Q: What does HSE06@PBE give for La2NbO8Ta [C2]?
A: The calculated smallest valence-to-conduction band gap at the same k-point is 5.953 eV.

Task: estimate the DFT (PBEsol) result for olivine CdLiO4P (-2.25% uniaxial strain along [100]).
Answer: electron band mass 0.44 m0

Q: What does hybrid DFT (HSE06) give for cuprite cuprous oxide?
A: The calculated band gap is 2.1 eV.
As measured, it has a band gap of 2.17 eV (0 K).

Task: estimate the DFT (PBE) result for a freestanding sheet of Hf2S3Se3Sn (-3% biaxial strain in its plane).
Answer: calculated band gap 0.3 eV